| Compound | Space group | System | Functional | Remark | Result |
|---|---|---|---|---|---|
| trigonal AgK$_{2}$F$_{3}$ | P$\bar{3}$m1, #164 | - | WC | - | conduction-band effective mass 0.69 m_0 |
| hexagonal In$_{2}$CuNi | P$\bar{6}$m2, #187 | - | BEEF-vdW | - | ΔH$_{f}$ 0.14 eV/atom |
| orthorhombic VTiO$_{4}$ | Pmmm, #47 | - | DFT (PBEsol) | - | ΔH$_{f}$ -2.78 eV/atom |
| monoclinic TaGaSrSe$_{5}$ | C2/c, #15 | - | mBEEF | - | volume 27.4 Å^3/atom |
| Al3PAs2 | P-3m1 | - | hybrid DFT (HSE06) | - | ΔH$_{f}$ -0.31 eV/atom |
| tetragonal Cd$_{4}$BeSe$_{5}$ | I$\bar{4}$, #82 | - | TASK | - | conduction-band effective mass 0.17 m_0 |
| tetragonal CrTiN | P4/nmm, #129 | - | HSE03 | without LO-TO splitting | highest optical phonon frequency at Γ 638 cm-1 |
| monoclinic ordered Sn$_{0.5}$Ge$_{0.5}$Se$_{0.25}$Te$_{0.75}$ | Pm, #6 | +1.6% [010] uniaxial strain, lateral dimensions fixed | hybrid DFT (HSE06) | - | theoretical E$_{g}$^dir 0.899 eV |
| tetragonal TiHfC | P4/nmm, #129 | - | DFT (r2SCAN) | - | DOS near E$_{F}$ (about ±0.2 eV) 0.526 states/eV per atom |
| orthorhombic uranic oxide (UO$_{3}$) | P2$_{1}$2$_{1}$2$_{1}$, #19 | +3.6% [100]/[010] shear strain | LDA+U | - | strain energy 5.268 meV atom⁻¹; shear stress τ 3.509 GPa |
| Cr2Cu5Ni | I4/mmm | - | DFT (r2SCAN) | - | calculated density 8.152 g cm⁻³; mean NN distance 2.571 Å; cell parameter a 5.141 Å; cell parameter along the c axis 7.405 Å; average Cu-site bond length (12 nearest neighbors) 2.586 Å |
| monoclinic ordered In$_{0.2}$Ga$_{0.6}$Al$_{0.2}$Sb | Cm, #8 | - | PET-MAD-S 1.6 (machine-learned potential) | - | isotropic shear modulus μ (Hill approximation) 25.66 GPa; aggregate Young's modulus Y (VRH) 65.08 GPa; polycrystalline Poisson's ratio ν (Hill average) 0.268; empirical-model Hv 3.875 GPa; longitudinal sound speed in the polycrystalline material 3.918 km/s; polycrystalline shear wave velocity 2.206 km/s |